DFT results

crystal  system  method  remark  quadrupole coupling C_Q of ⁶⁷Zn [MHz]
amorphous InGaZnO$_4$ (a-InGaZnO$_4$)  Zn atom (bonded to 5 O; 3.88 Å from the defect) at an O vacancy holding two H (charge +2; as one H on metal and a hydroxyl; the missing O was bonded to 2 In and 1 Ga; nearest metals Ga at 1.8 Å, In at 2.1 Å, In at 3.0 Å, Ga at 3.7 Å and Ga at 3.7 Å)  LAK on r²SCAN geometries  such values missed their lab check; a learned potential made the glass  15.3